DFT results

According to r2SCAN+rVV10, a W vacancy near the interface of amorphous Al2O3 on monolayer WSe2 (3.2 Å into the monolayer WSe2 from interface 2, at a site bonded to 6 Se) (remark: one site in one model; a metastable level in HSE06; includes a wider rearrangement of the stack; the carrier is trapped on other atoms nearby; not converged with the cell's size; a broken-symmetry spin state; the same calculation in HSE06 missed its lab check) has a (-2/-3) charge transition level above the VBM of monolayer WSe₂ of 1.04 eV.